Calculated properties

* amorphous indium gallium oxide with an atomic In:Ga ratio of 3:1, O atom (bonded to 4 In; 3.76 Å from the defect) at interstitial H (charge +1; as a hydroxyl; nearest metals Ga at 2.5 Å, In at 2.6 Å, In at 2.9 Å, In at 3.0 Å and In at 3.1 Å): r²SCAN (remark: such values missed their lab check; a learned potential made the glass; the sign means little, as η is near 1) quadrupole coupling C_Q of ¹⁷O 1.98 MHz, field-gradient asymmetry η 1
* amorphous multicomponent oxide with In, Ga and Zn cations in a mole ratio of 2:1:3, O atom (bonded to 2 In and 1 Zn; to 2 In and 2 Zn without the defect; 2.03 Å from the defect) at interstitial H (charge +1; as a hydroxyl; nearest metals Zn at 2.2 Å, Zn at 2.4 Å, Zn at 2.4 Å, Zn at 2.5 Å and Zn at 3.2 Å): r²SCAN (remark: not checked against measurements; a learned potential made the glass; includes a lasting rearrangement of the glass; without the cell's charged background, about 0.2 eV higher per unit of positive charge; with the core hole its sign may differ) initial-state O 1s binding-energy shift (relative to its element's mean in the defect-free film) -0.34 eV, initial-state O 1s binding-energy shift (relative to the same atom without the defect) -0.18 eV
* amorphous indium zinc oxide with an atomic In:Zn ratio of 1:3, Zn atom (bonded to 4 O; 3.53 Å from the defect) at an O vacancy (charge +2; the missing O was bonded to 1 In and 3 Zn; nearest metals Zn at 2.1 Å, Zn at 2.1 Å, In at 2.5 Å, Zn at 2.8 Å and In at 3.3 Å): r²SCAN (remark: such values missed their lab check; a learned potential made the glass) quadrupole coupling C_Q of ⁶⁷Zn -15.1 MHz, field-gradient asymmetry η 0.49
* periodic stack of TiO₂ and HfO₂ (101) layers sharing one rutile lattice, layers alternately 3 and 1 cation planes thick, unstressed cell, SG P21/c: r²SCAN+rVV10 (remark: not checked against measurements; the rutile cell can't hold a distortion that may lower it) share of O in the valence band edge 0.97, share of Ti in the conduction band edge 0.95
* ordered Hf₀.₅Zr₀.₅O₂ [Pc], V_{O}–V_{Zr} complex, O site, 2 Hf + 2 Zr neighbours at a mean 2.19 Å, net moment 0 μB at charge +2 and 1 μB at charge +1, metastable form at charge +1: DD-r²SCAN (remark: a lower electronic state was found; the host also self-traps holes; such values missed their lab check) vertical photoionization energy (hole release from charge +2) 5.83 eV
* reaction MoH2Cp2* → MoHCp2* + H* on Mo(321) precovered with 10.8 NH per nm², periodic surface cell of 1.67 square nanometres: harmonic transition-state theory on rev-vdW-DF2 (remark: this method missed its lab check on clean surfaces' barriers; no saddle, as the path falls straight to the products; may be too fast, as any rise to the separated fragments isn't counted) log10 of the reaction probability per collision from the gas (300 °C, if the layer doesn't block it) -1.6
* the gas-phase reaction Ru(cyclo[CHCHCHCHN])(EtCp) + Si(NH2)4 → Ru(cyclo[CHCHCHCHN])(NH2) + Si(NH2)3(cyclo[C(CH2CH3)CHCHCHCH]), second reactant: a molecular model of an amino group; surface modeled: silicon nitride: PW6B95-D3(BJ)//ωB97X-D3(BJ) (remark: not checked against measurements) transition-state enthalpy at 298 K (relative to the separated reactants, singlet path, step 2 of 2) 241.1 kJ/mol
* amorphous In-Ga-Zn oxide (In:Ga:Zn = 3:2:1), Zn atom (bonded to 5 O at 1.96 to 2.27 Å), defect-free, quenched sample 3: LAK on r²SCAN geometries (remark: such values missed their lab check; a learned potential made the glass) quadrupole coupling C_Q of ⁶⁷Zn -19.7 MHz
* AlN, Be_{Al}–Ti_{Al} complex, charge +1, spin 1/2, about Cs symmetry, nucleus: N with 4 Al at 1.89 to 1.90 Å, 2.89 Å from the atom with the most spin, mean of 2 alike: r²SCAN on HSE06 geometries (remark: in a test radical the isotropic part was over 25% off the all-electron value) isotropic ¹⁴N hyperfine coupling a 4.41 MHz, axial ¹⁴N hyperfine coupling b (A∥ = a + 2b) 2.78 MHz
* monoclinic HfO₂ [P2₁/c], W_{Hf}–Y_{Hf} complex, energetically preferred configuration in each charge state: DD-r²SCAN (remark: not checked against measurements) transition level above valence band (0/-1) 4.05 eV, pressure coefficient of the transition level's height above the valence band (0/-1) 21 meV/GPa, pressure coefficient of the transition level's depth below the conduction band (0/-1) -14 meV/GPa
* V_As near the interface of coherently strained In₀.₅Al₀.₅As on In₀.₅Ga₀.₅As(001), 0.7 Å into the In0.5Ga0.5As from interface 1, at a site bonded to 1 Al + 1 Ga + 2 In: HSE06 (remark: one site in one model; shallow levels aren't counted) stable charge across the gap of In0.5Ga0.5As 1 e
* W(CO)₆ adsorption on Si(100)-2×1 with a single F on each atom of every dimer, molecular adsorbate, areal density 0.85 nm⁻²: RPBE-D3//r²SCAN+rVV10 (remark: not checked against measurements) adsorption energy (negative if bound) -0.47 eV
* oxygen vacancy (V_O) close to the interface between amorphous La₂O₃ and amorphous HfO₂, 1.2 Å into the amorphous La2O3 from interface 1, total charge +1, reaction: H in the O vacancy → the vacancy + H on a nearby anion: HISS + transition-state theory with a kT/h prefactor (remark: one path at one site in one model; an end point may not be fully relaxed; may include a change elsewhere in the stack; the path dips below its start; not checked against measurements) log10 of the zero-point-corrected forward rate per second (at 125 °C) -21.7, log10 of the zero-point-corrected forward rate per second (at 400 °C) -7.3
* amorphous SiO₂ surface with 4.1 OH groups per nm², band of the bend of OH bonded to Si (mixed with the antisymmetric Si-O stretch of OH bonded to Si; the 3rd highest in wavenumber of 3 such; one mode per cell) at the reacting site before the step O-H* + (O)2Hf(C5H5)(NMe2)* → (O)3Hf(C5H5)* + HNMe2 (earlier: HfCp(NMe2)3 binds at O-H and loses NMe2 as HNMe2, then the grafted group loses NMe2 as HNMe2 to another O-H), slab model with a cell area of 1.5 nm²: r²SCAN+rVV10 (remark: one small patch, and a learned potential made the glass) share of the named motion in the band 58 %
* MoF₆* dissociation to MoF₅* + F* over F-precovered (14.5 nm⁻²), Si-terminated tetragonal MoSi₂(112), periodic surface cell of 1.24 square nanometres: r²SCAN+rVV10//rev-vdW-DF2 (remark: the same calculation in rev-vdW-DF2 missed its lab check on clean surfaces' barriers; the layer has a lower arrangement that the search missed; the surface itself rearranges; counts from the reactant's rearranged layer; the top may be too high, as its layer is in a higher form than the reactant's; may include a further rebuilding of the surface; no saddle was found on the path; it binds differently on the clean surface; the clean surface's value is doubtful; the top lies below the separated reactants or products) energy of the proposed path's top less that on the clean surface, both relative to the gas 1.58 eV
* SrZrO₃ (perovskite, 8 f.u.) with Ca-for-Zr substitution (×1) and O vacancy (×1), most stable configuration found, fully relaxed, P1 symmetry, pseudocubic a ≤ b ≤ c: r²SCAN+rVV10 (remark: not checked against measurements) lattice constant a 4.104 Å, lattice constant b 4.125 Å, lattice constant c 4.126 Å, volume per formula unit 69.85 Å³, mean bond angle at the anions that join octahedra 154.6 degrees, largest deviation of a cell angle from 90° 0.5 degrees
* gas-phase dissociative ionization e⁻ + Cr(CO)5(NCMe) → Cr(CO)4(NCMe) + CO⁺ + 2 e⁻, NCMe: acetonitrile: r²SCAN-D4//ωB97X-D3(BJ) (remark: not checked against measurements) thermochemical threshold energy at 0 K 15.56 eV
* hydroxyl-terminated α-Al₂O₃(0001) at a bridging OH coverage of 15.3 nm⁻², Cl atom (bonded to W; accepting an H bond from O) of intact adsorbed WOCl4, adsorption density 0.73 nm⁻²: PBEsol ΔSCF on r²SCAN+rVV10 geometries (remark: not checked against measurements; a bond of the surface opens) core-level Cl 2p3/2 binding-energy shift (relative to Cl bonded to W in gaseous WOCl4) -3.51 eV
* 4H-SiC, Ga_{Si}–P_{Si} complex, 4H polytype, charge 0, on the Si site with 4 C at 1.89 to 1.90 Å and the Si site with 4 C at 1.88 to 1.89 Å, atom: Ga with 4 C at 1.99 to 2.03 Å, part of the defect: r²SCAN Bader charge of Ga (ground state) 1.25 e
* Al₂Pt [Fm3̄m], Iᵢ defect, lowest-energy site, I kicks out Pt and occupies its site, I coordinated by 8 Al and 1 Pt, host Pt displaced off-lattice, I referenced to gas-phase I2: r²SCAN (remark: not checked against measurements; the lowest interstitial has a host atom off its site, which may take a high barrier to reach; in the undisturbed crystal it would dissolve less, bind to vacancies much more strongly and perhaps move faster) solution energy (without zero-point energy) 2.28 eV, solution energy (with zero-point energy) 2.30 eV
* amorphous gallium zinc oxide with an atomic Ga:Zn ratio of 1:1, O atom (of a hydroxyl; neighbours Ga at 1.83 Å (which has 4 O), Zn at 1.95 Å (4 O); H at 0.996 Å; 1.0 Å from the defect) at interstitial H (charge -1; as a hydroxyl; nearest metals Ga at 2.4 Å, Zn at 2.5 Å, Zn at 2.5 Å, Ga at 2.8 Å and Ga at 3.0 Å): r²SCAN ΔSCF (remark: a learned potential made the glass; metals trap two of the electrons; without the cell's charged background, about 0.2 eV higher per unit of positive charge) core-level O 1s binding-energy shift (relative to its element's mean in the defect-free film) 0.95 eV
* perovskite BaTiO3 with 1 Bi for Ba and 1 K for Ba in 8 formula units, lowest arrangement found, stress-free, space group Cm, pseudocubic axes a ≤ b ≤ c: r²SCAN+rVV10 (remark: not checked against measurements; functionals give different space groups; includes local shifts around the defects) mean polar displacement of Ti along a 0.007 Å, mean polar displacement of Ti along b 0.007 Å, mean polar displacement of Ti along c 0.225 Å
* pyridine adsorbed on bare β-Si3N4(10-10), coverage 0.76 per nm², intact: rev-vdW-DF2//r²SCAN+rVV10 (remark: not checked against measurements; the gap nearly closes, so it's sensitive to the cell and method; a bond of the surface opens) adsorption energy (negative if bound) -2.58 eV
* TiC [Fm-3m], interstitial Cl, most stable site, Cl taken from Cl2 gas: r²SCAN+rVV10 on rescaled r²SCAN geometries (remark: not checked against measurements; the lowest interstitial has a host atom off its site, which may take a high barrier to reach) solution energy (without zero-point energy) 3.59 eV, solution energy (with zero-point energy from r2SCAN) 3.64 eV
* 2-atom Mg cluster on TiN(111) terminated by a complete F layer at the positions of the next N layer, energetically preferred flat adsorption geometry: r²SCAN+rVV10 (remark: an idealized termination) shortest Mg-Mg distance within the cluster 2.82 Å, shortest distance to a surface F atom 1.98 Å, net Hirshfeld spin moment on the cluster 0.0 μB, adhesion energy against the free cluster frozen in this shape (positive if bound) 0.94 eV
* Rh(100) with an adlayer of H atoms, periodic surface cell of 1.16 square nanometres: rev-vdW-DF2 work function (16.3 per nm²) 5.67 eV, mean Bader charge per adsorbate (16.3 per nm²) -0.11 e, work function (21.5 per nm²) 5.50 eV, mean Bader charge per adsorbate (21.5 per nm²) -0.07 e, work function (23.2 per nm²) 5.37 eV, mean Bader charge per adsorbate (23.2 per nm²) -0.06 e
* perovskite (SrZrO₃)_8 cell with Zn occupying 1 and Nb occupying 2 of the Zr positions, most stable ordering found, relaxed to zero stress, space group P1̄, pc axes ordered a ≤ b ≤ c, single domain at 0 K, clamped lattice: r²SCAN+rVV10 with PBEsol's Born charges and ε∞ (remark: not checked against measurements) permittivity between fields of ±1 MV/cm (along b) 46.3, polarization induced by 1 MV/cm (along b) 4.01 μC/cm², energy density stored at 1 MV/cm (along b) 2.01 J/cm³
* LuAl₃ [Pm3̄m], Oᵢ–V_{Lu} complex: r²SCAN + defect scattering theory (remark: not checked against measurements) residual resistivity in the dilute limit 24.1 μΩ cm per at.%
* perovskite-phase CaTiO₃ with Nd occupying 1 of the Ca sites and Al occupying 1 of the Ti sites in 8 formula units, one SQS supercell relaxed to zero stress, P1 symmetry, pseudocubic a ≤ b ≤ c: LDA (remark: the same calculation in r2SCAN+rVV10 missed its lab check; the perovskite cell's tilts and polarity may come from its cation order; the cell is polar, so this may be a frozen ferroelectric's response) soft-mode frequency along a 91 cm-1, soft-mode frequency along b 116 cm-1, soft-mode frequency along c 91 cm-1, soft-mode share of the ionic permittivity along a 0.15, soft-mode share of the ionic permittivity along b 0.39, soft-mode share of the ionic permittivity along c 0.10
* the reaction Ir(EtCp)(chd)* + O* → Ir(cyclo[C(CHCH3)CHCHCHCH])(chd)* + OH* on Ir(211) precovered with 7.7 O per nm², 1.82 nm² cell, chd: 1,3-cyclohexadiene: harmonic transition-state theory on RPBE//rev-vdW-DF2 (remark: an adsorbate's ring lies on the surface, and has nearly left its metal; may be too fast, as any rise to the separated fragments isn't counted) log10 of the forward rate constant in s⁻¹ (200 °C, per site at unit coverages) 1.0, log10 of the forward rate constant in s⁻¹ (300 °C, per site at unit coverages) 3.1, log10 of the forward rate constant in s⁻¹ (400 °C, per site at unit coverages) 4.6
* thermal ALD of TiSi on Si-terminated TiSi(210) (axes b < c < a) from Ti(N(CH3)2)3Cp, then Si2Cl6, then H2, doses: 10 Pa for 2 s then 100 Pa for 10 s then 100 Pa for 10 s, with 5 s purges: a mean-field microkinetic model on r²SCAN+rVV10//rev-vdW-DF2 (worse than guessing on published processes) (remark: this model missed its lab check; the model has no sink for the precursor's carbon, so any that stays limits growth; some by-products' volatility is assumed; no growth of TiSi, with solid Si3N4 favoured; that may be false, as this functional puts deposition too far uphill; not yet steady) net Si growth per cycle (300 °C) 0.018 atoms/nm², net Ti growth per cycle (300 °C) 0.0070 atoms/nm², net Si growth per cycle (400 °C) 0.032 atoms/nm², net Ti growth per cycle (400 °C) 0.013 atoms/nm²
* gas-phase dissociative ionization e⁻ + Ga(NH2)(NHtBu)2 → Ga(NHtBu)2⁺ + NH2 + 2 e⁻: ωB97M-V//ωB97X-D3(BJ) (remark: not checked against measurements) thermochemical threshold energy at 0 K 9.57 eV